DFT results

Nb12Al13Co (space group P1, No. 1), middle pair
functional: r2SCAN
remark: doubtful
E(pair) − E(isolated defects): 0.275 eV

Mg2Hg3Zn2SbTe6 (space group P1, No. 1), pair in the close arrangement
functional: HSE06
remark: doubtful: it includes the strain energy of another functional's geometry
E(pair) − E(isolated defects): -0.351 eV

Pd9Te16N2 (space group C2/m, No. 12), pair in the close arrangement
functional: MACE-MPA-0 (machine-learned potential)
E(pair) − E(isolated defects): -0.445 eV

Al11RhO18 (space group Cm, No. 8), pair in the close arrangement
functional: r2SCAN+rVV10
E(pair) − E(isolated defects): 0.107 eV